Computed values

formula & space group & system & theory & remark & result \\
\hline
Eu$_3$Pt$_4$Al$_4$ & Cmcm & - & PBE+U & - & largest single-site spin moment (m$_{max}$) 6.750 Bohr magnetons \\
BaCoSeSO8 & Cm & spins 120° spiral & DFT (PBEsol) & - & largest single-site spin moment (m$_{max}$) 2.580 Bohr magnetons \\
Cr$_2$OSBr$_2$ & Pmmn & pressurized to 1.5 GPa & PBE0 & - & largest single-site spin moment (m$_{max}$) 2.778 Bohr magnetons \\
MnCo$_2$B$_4$ & Immm & 90° spin-spiral state & DFT (r2SCAN) & - & largest single-site spin moment (m$_{max}$) 2.087 Bohr magnetons \\
PuIn$_2$ & Cmmm & +2.25% (100) biaxial strain, out-of-plane dimension fixed & HSEsol & not the ground state; doubtful: the result may have an error that comes from the set-up or the analysis & largest single-site spin moment (m$_{max}$) 5.036 Bohr magnetons \\
ScHfCoZn & P4mm & spins ferromagnetic & DFT (r2SCAN) & doubtful & largest single-site spin moment (m$_{max}$) 1.302 Bohr magnetons \\
Na$_5$Co$_2$S$_4$Br & I4mm & - & DFT (PBEsol) & - & largest single-site spin moment (m$_{max}$) 1.742 Bohr magnetons \\
MnBAsO & Pmc21 & at 3 GPa & hybrid DFT (HSE06) & - & largest single-site spin moment (m$_{max}$) 4.046 Bohr magnetons \\
NiCrF$_5$ & C2/c & - & TPSS & - & largest single-site spin moment (m$_{max}$) 2.835 Bohr magnetons \\
C$_{14}$H$_{26}$NiO$_6$ & P$\bar{1}$ & - & HISS & - & largest single-site spin moment (m$_{max}$) 1.771 Bohr magnetons \\
W$_2$MoVTe$_8$ & P3m1 & - & rev-vdW-DF2 & - & largest single-site spin moment (m$_{max}$) 0.756 Bohr magnetons \\
Eu$_2$H$_3$Cl & P$\bar{3}$m1 & (0001)-plane biaxial strain: +2.4% & hybrid DFT (HSE06) & - & largest single-site spin moment (m$_{max}$) 6.718 Bohr magnetons; average in-plane stress (tensile positive) 2.361 GPa \\